Relaxed structures from a DFT study of interstitial O near the interface of Al2O3 on 4H-SiC(0001)

They can include metastable forms and reference structures, such as a clean host or a free molecule. Learned potentials proposed many of the starting structures, and made any amorphous part.

A periodic cell (Al50C75H4O82Si75, charge -2), relaxed in r2SCAN:
286
Lattice="11.0974 0 0 -0.4268 11.0892 0 0.2194 0.2714 24.2736" pbc="T T T"
C 8.166 0.79 0.114
C 0.059 0.037 0.246
C 7.297 3.742 0.214
C 4.277 4.441 0.168
C 6.476 6.655 0.212
C 0.427 8.228 0.204
C 5.568 9.619 0.193
C 5.167 1.513 0.318
C 2.22 2.328 0.324
C 10.285 3.099 0.258
C 1.267 5.21 0.307
C 3.419 7.513 0.282
C 8.643 8.912 0.27
C 2.593 10.474 0.305
C 9.445 5.989 0.417
Si 4.733 6.186 0.749
Si 6.476 0.258 0.796
Si 0.438 1.835 0.779
Si 8.598 2.524 0.785
Si 5.598 3.271 0.831
Si 1.673 7.005 0.814
Si 6.875 8.394 0.796
Si 8.989 10.675 0.838
Si 7.725 5.449 0.883
Si 3.911 9.201 0.915
Si 0.878 9.886 0.898
Si 3.48 1.071 0.981
Si 2.62 4.051 0.957
Si 10.678 4.732 1.008
Si 9.906 7.702 0.958
C 6.458 0.29 2.726
C 0.485 1.779 2.724
C 8.581 2.512 2.729
C 5.591 3.263 2.748
C 4.727 6.218 2.702
C 1.738 6.952 2.749
C 6.891 8.429 2.721
C 9.013 10.661 2.747
C 3.466 1.054 2.828
C 2.605 4.014 2.818
C 7.723 5.466 2.781
C 9.872 7.702 2.832
C 3.882 9.194 2.789
C 0.911 9.916 2.788
C 10.711 4.741 2.862
Si 1.745 0.552 3.402
Si 9.863 1.297 3.368
Si 6.88 2.022 3.36
Si 3.9 2.786 3.42
Si 0.894 3.497 3.418
Si 8.991 4.229 3.412
Si 6.01 4.99 3.376
Si 3.032 5.748 3.39
Si 0.05 6.468 3.439
Si 8.154 7.197 3.394
Si 5.175 7.937 3.358
Si 2.176 8.674 3.401
Si 10.29 9.432 3.406
Si 7.307 10.155 3.368
Si 4.333 10.903 3.409
C 1.75 0.55 5.3
C 9.864 1.296 5.283
C 6.87 2.024 5.276
C 3.891 2.773 5.31
C 0.902 3.498 5.312
C 8.998 4.24 5.309
C 6.011 4.99 5.284
C 3.034 5.733 5.296
C 0.049 6.465 5.326
C 8.15 7.202 5.295
C 5.168 7.939 5.273
C 2.179 8.675 5.301
C 10.288 9.432 5.3
C 7.301 10.156 5.276
C 4.317 10.9 5.3
Si 6.45 0.299 5.91
Si 3.459 1.043 5.919
Si 0.471 1.777 5.926
Si 8.572 2.517 5.916
Si 5.602 3.265 5.915
Si 2.608 4.004 5.925
Si 10.713 4.734 5.929
Si 7.72 5.479 5.917
Si 4.74 6.22 5.918
Si 1.755 6.954 5.936
Si 9.859 7.702 5.918
Si 6.871 8.433 5.912
Si 3.889 9.17 5.916
Si 0.9 9.911 5.92
Si 9.005 10.66 5.909
C 6.439 0.295 7.798
C 3.457 1.043 7.806
C 0.474 1.775 7.815
C 8.564 2.518 7.811
C 5.602 3.268 7.807
C 2.608 4 7.818
C 10.713 4.732 7.819
C 7.727 5.482 7.804
C 4.74 6.219 7.813
C 1.754 6.945 7.824
C 9.858 7.704 7.799
C 6.865 8.433 7.803
C 3.883 9.171 7.814
C 0.903 9.902 7.808
C 9.001 10.659 7.798
Si 8.134 0.788 8.436
Si 5.17 1.539 8.427
Si 2.185 2.275 8.447
Si 10.276 3 8.434
Si 4.319 4.492 8.447
Si 9.433 5.983 8.439
Si 0.468 8.173 8.445
Si 8.572 8.931 8.434
Si 2.604 10.41 8.447
Si 10.717 11.131 8.431
Si 7.301 3.774 8.459
Si 1.324 5.221 8.46
Si 6.452 6.706 8.454
Si 3.458 7.446 8.454
Si 5.591 9.66 8.455
C 8.111 0.783 10.331
C 5.166 1.55 10.298
C 10.261 2.986 10.316
C 4.317 4.485 10.349
C 9.447 5.999 10.311
C 6.457 6.702 10.341
C 0.474 8.159 10.337
C 8.566 8.937 10.312
C 10.72 11.115 10.316
C 2.191 2.279 10.36
C 7.304 3.794 10.381
C 1.321 5.204 10.369
C 3.448 7.44 10.352
C 5.581 9.654 10.359
C 2.602 10.418 10.35
Si 0.466 1.76 10.903
Si 8.542 2.503 10.905
Si 10.68 4.726 10.943
Si 0.899 9.876 10.948
Si 8.987 10.656 10.91
Si 6.397 0.294 10.979
Si 3.48 1.057 10.959
Si 5.602 3.26 10.956
Si 2.614 4.001 10.97
Si 7.777 5.54 11.037
Si 4.755 6.219 10.953
Si 1.744 6.921 10.976
Si 9.849 7.721 10.959
Si 6.868 8.422 10.997
Si 3.874 9.162 10.958
H 0.493 1.718 12.376
H 4.729 6.197 12.443
O 10.568 4.668 12.525
O 9.052 10.74 12.541
O 6.175 0.349 12.605
O 3.617 1.129 12.63
O 8.417 2.444 12.562
O 5.567 3.171 12.628
O 1.821 6.881 12.635
O 9.74 7.898 12.609
O 6.91 8.288 12.594
O 3.772 9.248 12.602
O 0.879 9.67 12.586
O 2.754 4.012 12.653
O 7.993 5.707 12.665
Al 4.258 10.809 13.491
Al 3.921 2.835 13.631
Al 8.112 7.439 13.569
Al 9.347 4.124 13.674
Al 1.978 8.478 13.702
Al 10.179 9.438 13.699
Al 9.559 1.054 13.752
Al 6.885 2.367 13.77
Al 2.544 5.41 13.979
O 10.317 2.633 14.131
O 10.515 11.148 14.358
O 7.95 1.028 14.599
O 7.729 3.779 14.597
O 8.701 8.92 14.615
O 2.708 10.155 14.567
O 5.096 1.89 14.666
O 2.87 7.07 14.745
O 2.068 1.763 14.793
O 3.9 4.356 14.787
O 0.45 8.74 14.767
Al 1.122 11.12 14.865
O 1.234 4.579 14.978
O 9.757 5.25 15.042
Al 0.695 2.837 15.058
O 5.2 10.351 15.071
O 7.615 6.828 15.232
Al 7.944 5.15 15.75
Al 6.662 11.162 15.759
Al 0.107 5.508 16.031
Al 3.855 9.585 16.038
Al 8.156 8.389 16.234
Al 4.729 1.443 16.334
Al 4.413 4.405 16.489
Al 2.812 7.156 16.521
O 10.982 2.417 16.625
O 0.951 6.914 16.626
Al 0.361 8.642 16.617
O 0.589 10.717 16.57
O 6.231 4.382 16.76
O 4.53 7.978 16.835
O 2.315 8.894 16.79
O 6.42 1.403 16.874
O 7.359 10.01 16.879
O 3.524 11.1 16.951
O 4.032 2.801 17.243
O 9.703 8.439 17.155
O 8.925 5.088 17.316
O 3.219 5.535 17.321
Al 0.26 0.997 17.623
Al 6.89 2.957 17.703
O 0.362 4.727 17.686
O 7.309 7.439 17.712
Al 10.094 3.565 17.81
Al 1.952 10.474 17.787
O 8.574 2.64 18.111
Al 5.646 7.774 18.207
O 1.916 1.095 18.266
Al 8.703 6.517 18.376
O 9.638 11.186 18.47
Al 1.86 5.18 18.552
O 0.606 9.123 18.578
Al 3.228 2.147 18.734
Al 7.141 10.304 18.668
O 5.57 9.475 18.882
Al 9.949 9.129 19.059
O 10.737 2.493 19.209
O 2.764 9.992 19.241
O 6.215 3.479 19.347
O 2.348 3.58 19.345
Al 9.164 1.403 19.383
O 9.887 7.262 19.435
O 7.342 0.819 19.493
O 4.631 1.194 19.48
O 5.39 6.458 19.507
O 8.196 9.305 19.606
O 1.769 6.598 19.663
Al 4.34 10.47 19.67
O 8.19 5.521 19.76
Al 1.844 8.494 19.803
Al 6.534 5.134 19.945
Al 5.977 2.054 20.423
Al 0.931 2.945 20.384
O 3.471 8.219 20.601
O 1.87 1.253 20.883
O 0.501 4.614 20.887
Al 9.536 6.311 20.963
Al 4.442 6.913 21.032
O 10.227 9.707 20.958
O 9.486 0.947 21.109
Al 1.424 6.007 21.444
Al 8.531 9.217 21.403
O 4.521 10.396 21.447
O 1.436 9.143 21.473
Al 11.226 0.675 21.58
O 4.542 2.617 21.577
O 3.438 5.532 21.607
O 8.292 7.403 21.668
O 7.239 2.342 21.783
O 6.465 5.149 21.779
O -0.063 7.041 21.809
O 0.137 2.447 21.944
O 5.739 7.876 21.859
Al 3.047 9.373 22.044
O 7.22 10.337 21.968
Al 3.173 1.424 22.063
O 9.245 4.722 22.054
Al 8.229 0.907 22.358
Al 7.684 3.963 22.515
Al 6.921 6.794 22.545
Al -0.026 8.821 22.476
Al 5.73 9.58 22.497
Al 10.856 4.011 22.606
Al 3.979 4.108 22.577
O 2.74 2.783 23.146
O 1.224 5.172 23.148
O 3.555 8.099 23.137
O 9.276 9.133 23.134
O -0.015 11.011 23.11
O 2.81 10.972 23.078
H 5.369 1.787 23.498
H 9.752 6.294 23.605

A periodic cell (Al50C75H4O82Si75, charge -2), relaxed in r2SCAN:
286
Lattice="11.0974 0 0 -0.4268 11.0892 0 0.2194 0.2714 24.2736" pbc="T T T"
C 8.176 0.791 0.099
C 10.325 3.13 0.181
C 7.288 3.737 0.216
C 4.256 4.44 0.153
C 6.474 6.658 0.237
C 0.417 8.209 0.207
C 5.577 9.626 0.236
C 0.08 0.109 0.283
C 5.16 1.507 0.316
C 2.232 2.303 0.32
C 3.435 7.546 0.278
C 8.658 8.914 0.281
C 1.298 5.252 0.408
C 9.435 5.979 0.452
C 2.599 10.44 0.463
Si 4.72 6.187 0.743
Si 6.48 0.265 0.791
Si 0.452 1.878 0.847
Si 8.61 2.53 0.751
Si 5.577 3.266 0.818
Si 6.874 8.402 0.807
Si 9.001 10.691 0.82
Si 7.706 5.439 0.903
Si 1.706 7.03 0.859
Si 0.864 9.884 0.934
Si 3.495 1.065 1.018
Si 2.634 4.041 0.969
Si 9.899 7.704 0.997
Si 3.929 9.202 0.98
Si 10.703 4.744 1.053
C 6.465 0.304 2.731
C 8.597 2.524 2.714
C 5.59 3.27 2.748
C 4.726 6.227 2.709
C 6.9 8.434 2.736
C 9.025 10.673 2.742
C 0.489 1.815 2.765
C 2.612 4.016 2.837
C 7.719 5.467 2.798
C 1.75 6.98 2.782
C 3.895 9.198 2.844
C 0.889 9.921 2.82
C 3.471 1.069 2.865
C 10.712 4.748 2.891
C 9.872 7.707 2.856
Si 1.748 0.565 3.419
Si 9.866 1.309 3.376
Si 6.887 2.034 3.352
Si 3.907 2.794 3.443
Si 8.99 4.234 3.425
Si 6.005 4.993 3.382
Si 3.04 5.756 3.403
Si 8.151 7.199 3.411
Si 5.182 7.941 3.38
Si 2.182 8.694 3.433
Si 10.283 9.442 3.431
Si 7.312 10.167 3.368
Si 4.343 10.916 3.429
Si 0.907 3.515 3.453
Si 0.058 6.482 3.459
C 1.751 0.558 5.315
C 9.865 1.303 5.291
C 6.878 2.035 5.275
C 3.897 2.784 5.33
C 0.907 3.511 5.337
C 9.001 4.246 5.321
C 6.013 4.997 5.292
C 3.038 5.742 5.309
C 0.054 6.474 5.342
C 8.153 7.207 5.309
C 5.176 7.943 5.292
C 2.181 8.688 5.327
C 10.286 9.438 5.32
C 7.307 10.164 5.28
C 4.325 10.911 5.319
Si 6.458 0.309 5.913
Si 3.464 1.052 5.928
Si 0.473 1.786 5.936
Si 8.575 2.524 5.923
Si 5.609 3.273 5.922
Si 2.615 4.015 5.941
Si 10.715 4.743 5.943
Si 7.722 5.484 5.926
Si 4.745 6.227 5.929
Si 1.76 6.964 5.95
Si 9.86 7.709 5.933
Si 6.876 8.441 5.921
Si 3.897 9.179 5.929
Si 0.9 9.92 5.936
Si 9.006 10.668 5.92
C 6.447 0.303 7.801
C 3.461 1.049 7.813
C 0.476 1.781 7.822
C 8.569 2.524 7.818
C 5.61 3.274 7.813
C 2.613 4.008 7.83
C 10.714 4.74 7.83
C 7.731 5.489 7.814
C 4.745 6.225 7.822
C 1.757 6.952 7.836
C 9.861 7.709 7.812
C 6.871 8.441 7.812
C 3.89 9.178 7.825
C 0.904 9.909 7.821
C 9.005 10.665 7.808
Si 8.14 0.794 8.441
Si 5.175 1.545 8.425
Si 2.188 2.28 8.449
Si 10.28 3.006 8.439
Si 4.325 4.499 8.45
Si 8.576 8.937 8.443
Si 10.72 11.138 8.441
Si 7.308 3.78 8.466
Si 1.325 5.227 8.467
Si 9.435 5.989 8.451
Si 6.455 6.714 8.46
Si 3.464 7.452 8.46
Si 0.471 8.181 8.454
Si 5.598 9.67 8.46
Si 2.608 10.415 8.451
C 8.12 0.785 10.333
C 5.172 1.554 10.294
C 10.267 2.989 10.318
C 4.322 4.49 10.346
C 9.449 6.002 10.323
C 6.458 6.71 10.346
C 0.476 8.165 10.345
C 8.57 8.94 10.32
C 10.724 11.12 10.326
C 2.194 2.281 10.357
C 7.314 3.797 10.389
C 1.32 5.207 10.373
C 3.452 7.446 10.357
C 5.589 9.665 10.364
C 2.607 10.421 10.35
Si 3.484 1.059 10.949
Si 0.47 1.766 10.908
Si 8.554 2.502 10.905
Si 5.608 3.264 10.946
Si 8.993 10.656 10.917
Si 6.407 0.307 10.976
Si 2.618 4.003 10.956
Si 10.679 4.726 10.953
Si 7.776 5.547 11.044
Si 4.757 6.223 10.956
Si 1.745 6.925 10.972
Si 9.852 7.724 10.967
Si 6.871 8.43 11.004
Si 3.882 9.17 10.955
Si 0.906 9.882 10.953
H 0.494 1.731 12.383
H 4.726 6.196 12.447
O 10.551 4.646 12.534
O 9.057 10.726 12.549
O 6.199 0.392 12.609
O 3.621 1.132 12.617
O 8.446 2.416 12.563
O 5.574 3.168 12.613
O 2.757 4.007 12.633
O 1.816 6.878 12.63
O 9.739 7.894 12.617
O 6.909 8.302 12.602
O 3.798 9.259 12.596
O 0.893 9.682 12.591
O 7.975 5.724 12.668
Al 4.275 10.824 13.491
Al 3.942 2.835 13.59
Al 8.097 7.428 13.575
Al 6.882 2.304 13.735
Al 9.345 4.083 13.688
Al 1.995 8.477 13.687
Al 10.166 9.42 13.705
Al 9.56 1.037 13.765
Al 2.561 5.405 13.944
O 10.32 2.61 14.176
O 10.509 11.123 14.377
O 2.717 10.147 14.539
O 7.953 0.999 14.604
O 5.087 1.858 14.626
O 7.714 3.744 14.553
O 8.698 8.895 14.63
O 3.909 4.339 14.742
O 2.911 7.069 14.703
O 2.066 1.735 14.787
O 0.452 8.718 14.752
Al 1.132 11.094 14.822
O 1.243 4.569 14.937
Al 0.718 2.824 15.07
O 9.73 5.226 15.051
O 5.218 10.329 15.06
O 7.591 6.81 15.238
Al 7.86 5.106 15.718
Al 6.668 11.145 15.783
Al 0.112 5.511 15.959
Al 3.864 9.586 16.016
Al 8.144 8.371 16.247
Al 4.71 1.443 16.293
Al 4.423 4.383 16.434
Al 2.855 7.162 16.469
O 0.994 6.882 16.589
Al 0.393 8.607 16.596
O 0.618 10.691 16.556
O 11.061 2.404 16.669
O 6.222 4.348 16.676
O 2.307 8.881 16.721
O 4.532 8 16.845
O 6.375 1.363 16.853
O 7.389 10.004 16.905
O 3.487 11.117 16.878
O 9.72 8.417 17.144
O 4.02 2.796 17.207
O 3.245 5.531 17.227
O 8.799 5.01 17.301
Al 0.318 0.933 17.556
Al 6.899 2.913 17.641
O 0.288 4.745 17.601
Al 10.002 3.57 17.728
O 7.274 7.443 17.723
Al 1.995 10.479 17.736
O 8.571 2.504 17.883
Al 5.611 7.793 18.253
O 1.919 1.064 18.352
Al 1.845 5.199 18.371
Al 8.554 6.387 18.364
O 10.222 0.216 18.596
O 0.597 8.998 18.59
Al 3.253 2.157 18.721
Al 7.164 10.297 18.707
O 5.598 9.48 18.945
Al 9.956 8.855 19.004
O 2.817 9.866 19.08
O 6.243 3.43 19.249
O 2.27 3.603 19.171
O 10.438 2.844 19.333
Al 9.176 1.455 19.391
O 9.806 7.072 19.402
O 7.445 0.8 19.489
O 4.588 1.177 19.526
O 5.312 6.446 19.517
O 1.773 6.511 19.562
O 8.292 9.303 19.602
Al 1.906 8.377 19.729
O 8.004 5.473 19.754
Al 4.289 10.403 19.777
Al 6.351 5.047 19.995
Al 0.847 3.1 20.163
Al 5.866 2.136 20.467
O 3.53 8.325 20.544
Al 9.279 6.171 20.916
O 10.301 9.42 21.023
O 1.156 1.687 21.055
O 0.666 4.491 21.148
Al 4.411 6.981 21.055
O 9.623 0.882 21.161
O 1.572 10.581 21.303
Al 10.859 11.178 21.279
O 4.72 3.11 21.395
Al 1.5 6.141 21.45
Al 8.495 9.167 21.425
O 4.462 10.415 21.525
O 3.379 5.653 21.65
O 1.466 8.079 21.595
O 8.228 7.391 21.68
O 7.249 2.274 21.759
O 6.461 5.171 21.817
O 10.719 6.607 21.92
O 5.726 7.873 21.867
O 9.144 4.599 21.981
Al 2.809 9.428 22.035
O 7.197 10.28 21.991
Al 8.261 0.857 22.323
Al 2.185 1.002 22.377
Al 7.585 3.897 22.514
Al 3.887 4.115 22.522
Al -0.095 8.342 22.495
Al 5.615 9.565 22.543
Al 6.863 6.78 22.575
Al 10.812 4.505 22.682
O 0.524 0.503 23.107
O 2.709 2.643 23.102
O 9.335 9.137 23.144
O 1.309 5.32 23.25
O 3.655 8.289 23.166
O 2.769 10.884 23.296
H 5.272 1.763 23.497
H 9.669 6.314 23.638

A periodic cell (Al50C75H4O82Si75, charge -2), relaxed in r2SCAN:
286
Lattice="11.0974 0 0 -0.4268 11.0892 0 0.2194 0.2714 24.2736" pbc="T T T"
C 8.174 0.819 0.121
C 0.067 0.027 0.174
C 2.311 2.322 0.225
C 4.282 4.465 0.153
C 0.421 8.202 0.206
C 5.577 9.639 0.211
C 5.186 1.52 0.307
C 7.285 3.759 0.254
C 6.475 6.689 0.261
C 3.417 7.52 0.281
C 8.65 8.934 0.265
C 2.569 10.458 0.322
C 10.193 3.205 0.376
C 1.258 5.218 0.364
C 9.427 6.022 0.441
Si 0.4 1.914 0.48
Si 6.486 0.279 0.803
Si 8.567 2.558 0.846
Si 5.586 3.286 0.83
Si 4.733 6.197 0.759
Si 1.681 7.001 0.843
Si 6.878 8.417 0.817
Si 8.996 10.697 0.81
Si 2.635 4.051 0.924
Si 7.714 5.465 0.912
Si 3.91 9.207 0.911
Si 0.866 9.874 0.901
Si 3.509 1.066 0.958
Si 9.893 7.719 0.982
Si 10.657 4.786 1.079
C 6.46 0.307 2.731
C 0.494 1.798 2.664
C 4.724 6.232 2.711
C 6.896 8.451 2.736
C 9.024 10.678 2.726
C 3.469 1.062 2.812
C 8.569 2.522 2.768
C 5.586 3.274 2.753
C 2.608 4.015 2.797
C 7.721 5.48 2.805
C 1.739 6.968 2.767
C 9.869 7.717 2.848
C 3.88 9.207 2.787
C 0.896 9.924 2.784
C 10.708 4.77 2.913
Si 9.89 1.32 3.342
Si 1.732 0.582 3.368
Si 6.874 2.035 3.378
Si 3.897 2.793 3.414
Si 0.894 3.492 3.395
Si 8.989 4.241 3.437
Si 6.005 5 3.385
Si 3.031 5.75 3.389
Si 8.152 7.211 3.412
Si 5.174 7.952 3.362
Si 2.175 8.691 3.404
Si 10.285 9.45 3.411
Si 7.315 10.178 3.367
Si 4.333 10.918 3.404
Si 0.052 6.489 3.467
C 1.752 0.561 5.285
C 9.869 1.308 5.275
C 6.866 2.036 5.289
C 3.89 2.784 5.309
C 0.904 3.509 5.306
C 8.996 4.253 5.329
C 6.01 5.002 5.293
C 3.032 5.742 5.298
C 0.051 6.486 5.347
C 8.151 7.216 5.311
C 5.169 7.952 5.277
C 2.181 8.69 5.304
C 10.287 9.446 5.304
C 7.307 10.173 5.277
C 4.319 10.911 5.298
Si 6.451 0.311 5.911
Si 3.457 1.053 5.909
Si 0.475 1.788 5.914
Si 8.575 2.526 5.917
Si 5.599 3.276 5.918
Si 2.606 4.013 5.921
Si 10.717 4.745 5.931
Si 7.719 5.49 5.928
Si 4.739 6.232 5.92
Si 1.758 6.969 5.943
Si 9.86 7.719 5.931
Si 6.873 8.45 5.916
Si 3.892 9.184 5.917
Si 0.902 9.928 5.916
Si 9.01 10.678 5.908
C 6.443 0.305 7.8
C 3.46 1.052 7.8
C 0.477 1.784 7.81
C 8.569 2.527 7.817
C 5.604 3.28 7.812
C 2.61 4.013 7.819
C 10.716 4.744 7.824
C 7.728 5.495 7.817
C 4.742 6.232 7.818
C 1.758 6.959 7.834
C 9.86 7.716 7.813
C 6.867 8.448 7.811
C 3.888 9.183 7.818
C 0.905 9.913 7.809
C 9.005 10.669 7.801
Si 8.14 0.797 8.435
Si 5.172 1.549 8.42
Si 2.187 2.284 8.436
Si 10.282 3.011 8.432
Si 4.321 4.504 8.445
Si 9.436 5.993 8.449
Si 8.575 8.942 8.441
Si 2.606 10.42 8.443
Si 10.722 11.142 8.43
Si 7.305 3.784 8.464
Si 1.325 5.232 8.463
Si 6.453 6.72 8.46
Si 3.462 7.46 8.46
Si 0.471 8.187 8.453
Si 5.594 9.675 8.461
C 8.122 0.787 10.33
C 5.171 1.559 10.292
C 2.194 2.287 10.348
C 10.271 2.996 10.316
C 4.32 4.496 10.348
C 9.449 6.007 10.326
C 6.457 6.716 10.348
C 8.57 8.944 10.321
C 2.606 10.425 10.345
C 10.727 11.123 10.319
C 7.312 3.8 10.393
C 1.32 5.214 10.377
C 3.454 7.456 10.363
C 0.479 8.171 10.352
C 5.586 9.673 10.373
Si 3.481 1.062 10.939
Si 0.473 1.769 10.899
Si 8.559 2.505 10.898
Si 8.999 10.659 10.914
Si 6.408 0.316 10.976
Si 5.605 3.268 10.95
Si 2.616 4.006 10.954
Si 10.678 4.732 10.958
Si 7.774 5.554 11.048
Si 4.757 6.229 10.957
Si 1.749 6.93 10.979
Si 9.853 7.73 10.971
Si 6.87 8.436 11.006
Si 3.879 9.182 10.968
Si 0.909 9.89 10.958
H 0.5 1.728 12.375
H 4.726 6.198 12.449
O 10.544 4.661 12.543
O 9.081 10.725 12.548
O 6.21 0.421 12.617
O 3.608 1.131 12.606
O 8.458 2.406 12.556
O 5.571 3.159 12.623
O 2.749 4.003 12.634
O 1.836 6.883 12.643
O 9.747 7.901 12.625
O 6.909 8.316 12.605
O 3.78 9.286 12.615
O 0.91 9.696 12.602
O 7.967 5.74 12.674
Al 4.276 10.868 13.526
Al 3.924 2.817 13.591
Al 8.094 7.438 13.576
Al 6.901 2.271 13.697
Al 9.365 4.073 13.709
Al 2.031 8.493 13.694
Al 10.169 9.419 13.723
Al 9.579 1.032 13.759
Al 2.56 5.409 13.948
O 10.341 2.603 14.165
O 10.501 11.115 14.412
O 7.973 0.981 14.592
O 5.043 1.779 14.608
O 7.732 3.718 14.554
O 8.697 8.889 14.644
O 2.746 10.147 14.604
O 3.894 4.326 14.745
O 2.911 7.071 14.738
O 2.071 1.701 14.791
O 0.492 8.765 14.779
Al 1.126 11.053 14.848
O 1.247 4.565 14.949
Al 0.738 2.807 15.063
O 9.733 5.197 15.111
O 5.236 10.311 15.079
O 7.603 6.806 15.244
Al 7.851 5.101 15.713
Al 6.696 11.124 15.769
Al 0.132 5.505 15.989
Al 3.903 9.556 16.059
Al 4.743 1.412 16.301
Al 8.145 8.337 16.267
Al 4.413 4.386 16.433
Al 2.844 7.146 16.512
O 6.212 4.367 16.593
O 0.985 6.9 16.6
Al 0.393 8.63 16.638
O 0.641 10.669 16.599
O 11.079 2.387 16.652
O 6.425 1.385 16.809
O 2.349 8.882 16.838
O 4.543 7.944 16.878
O 7.358 9.973 16.92
O 3.584 11.074 16.994
O 9.715 8.469 17.138
O 4.05 2.783 17.189
O 3.214 5.505 17.279
O 8.718 4.906 17.353
Al 6.998 2.968 17.521
Al 0.32 0.928 17.576
O 0.293 4.741 17.636
Al 10.049 3.527 17.73
O 7.246 7.373 17.755
Al 2.028 10.486 17.792
O 8.633 2.426 17.857
O 1.959 1.116 18.275
Al 5.591 7.718 18.313
Al 1.831 5.175 18.47
Al 8.416 6.242 18.481
O 0.568 8.957 18.612
O 9.8 11.252 18.623
Al 3.304 2.171 18.697
Al 7.098 10.265 18.701
Al 9.893 8.824 18.98
O 5.518 9.464 18.95
O 6.369 3.404 19.107
O 2.311 3.556 19.241
Al 9.156 1.433 19.338
O 10.551 2.695 19.282
O 2.686 10.042 19.323
O 9.728 7.019 19.372
O 7.399 0.788 19.495
O 4.618 1.234 19.589
O 5.294 6.392 19.613
O 8.19 9.241 19.58
O 1.719 6.495 19.68
Al 1.82 8.435 19.821
Al 4.289 10.485 19.767
O 7.938 5.382 19.911
Al 0.93 2.86 20.193
Al 6.228 4.881 20.171
Al 6.029 2.16 20.333
O 3.438 8.24 20.587
O 1.37 1.202 20.841
O 10.171 9.52 20.915
Al 9.41 6.172 20.977
O 4.983 3.521 21.096
O 0.632 4.318 21.092
Al 4.4 6.971 21.13
O 9.55 1.046 21.151
Al 10.617 11.217 21.251
Al 8.463 9.134 21.4
Al 1.449 5.869 21.466
O 1.373 9.088 21.491
O 4.492 10.371 21.521
O 3.34 5.639 21.705
O 10.998 6.893 21.735
O 8.302 7.369 21.712
O 7.256 2.347 21.768
O 5.756 7.921 21.884
O 6.523 5.228 21.983
O 7.243 10.347 21.96
O 9.302 4.615 22.051
Al 2.994 9.414 22.073
Al 8.24 0.935 22.366
Al 4.072 4.17 22.491
Al -0.033 8.578 22.504
Al 5.729 9.616 22.526
Al 1.912 1.266 22.583
Al 7.693 3.968 22.568
Al 6.912 6.832 22.614
Al 10.91 3.985 22.75
O 0.536 2.368 22.862
O 3.017 2.695 23.003
O 0.071 11.051 22.973
O 3.549 8.117 23.13
O 9.307 9.143 23.12
O 2.63 10.956 23.103
O 1.187 5.205 23.226
H 5.327 1.767 23.487
H 9.747 6.281 23.63
